Computed values

Calculations on ZrTi2Si3O12 (P1) with DFT-PBEsol yield a volume of 16 Å³/atom. Calculations on Sr<sub>2</sub>CuWS<sub>6</sub> (#225) with RPBE yield a volume of 22 Å³/atom.